Computed values

Crystal & Symmetry & Method & Result \\
\hline
CrCsF$_3$ & P3$_1$21, #152 & r²SCAN+rVV10 & ΔE$_f$ -2.9 eV atom⁻¹ \\
ZnRa$_2$Sb$_2$ & Ibam, #72 & r²SCAN+rVV10 & crystal density 6.66 g/cc; formation energy with respect to competing phases -49 meV atom⁻¹; cohesion energy 3.09 eV atom⁻¹ \\